Simulation summary

Task: estimate the r2SCAN+SOC result for a neutral Bi vacancy defect (VBi) (site 1 of 2) in Pd₃Bi (Pmma) (bismuth-rich, 32 atoms/cell) (remark: doubtful: it includes the strain energy of another functional's geometry).
Answer: E_form 2.17 eV

Task: estimate the r2SCAN+SOC result for an Ag-for-Au substitution (AgAu) in Ba₂MgAu₆Si (R3̄m) (1 out of 18).
Answer: DOS near E_F (about ±0.4 eV) 0.396 states/eV per atom

Task: estimate the PBEsol result for a neutral Au vacancy defect (VAu) in Au₂In₆Sn (P3̄m1) (supercell size: 36 atoms).
Answer: DOS near E_F (about ±0.4 eV) 0.369 states/eV per atom

Task: estimate the HSE06 result for Ba₂Al (C2/m).
Answer: theoretical E_g 0.00 eV